MgCuIn in I4mm, No. 107
functional: r²SCAN+rVV10
remark: doubtful
⟨vF⟩: 9.980 10⁵ m/s

Nb2CrCu in Fm-3m, No. 225
functional: hybrid DFT (HSE06)
remark: doubtful
⟨vF⟩: 4.627 10⁵ m/s

ordered W0.5Mo0.5Co in Cmmm, No. 65
functional: AM05
remark: doubtful
⟨vF⟩: 4.383 10⁵ m/s

CaZnGe2 in R-3m
functional: DFT (r2SCAN)
remark: doubtful
⟨vF⟩: 5.699 10⁵ m/s

RuCu3 in P-6m2, No. 187
functional: DFT-PBEsol
remark: doubtful
⟨vF⟩: 4.418 10⁵ m/s

Pd3Cu in I4/mmm, No. 139
functional: MGGAC
⟨vF⟩: 2.448 10⁵ m/s

CaLaZnCu in P3m1, No. 156
functional: DFT (r2SCAN)
remark: doubtful
⟨vF⟩: 2.526 10⁵ m/s
unscreened plasma energy in the basal plane: 1.847 eV

Pd2AgSn in P4/mmm, No. 123, on the lattice of Au2AgSn
functional: vdW-DF3-opt2
remark: doubtful
⟨vF⟩: 6.878 10⁵ m/s

Pd3Au in Cmmm, No. 65
functional: TM
remark: doubtful
⟨vF⟩: 2.763 10⁵ m/s

Cd2PtAg in P4/mmm, No. 123
functional: DFT (LDA)
remark: doubtful
⟨vF⟩: 9.304 10⁵ m/s

titanium monosilicide (TiSi) in P4/mmm, No. 123, on the lattice of TiAl
functional: rev-vdW-DF2
remark: doubtful
⟨vF⟩: 4.246 10⁵ m/s

ordered Ta0.5Nb0.5Pd in P4/mmm, No. 123
functional: AM05
remark: doubtful
⟨vF⟩: 4.846 10⁵ m/s